Simulation summary

CuAu2BiSe4 (I-42m) by r²SCAN -> formation enthalpy -0.06 eV per atom
CsNaPdO2 (C2/m) by HSE06 -> formation enthalpy -1.01 eV per atom
tetragonal MgPt6Ti (P4/mmm) by SevenNet-0 (machine-learned potential) -> formation enthalpy -0.75 eV per atom
monoclinic Au2SSe3SnZn (Cm) by BEEF-vdW -> formation enthalpy -0.25 eV per atom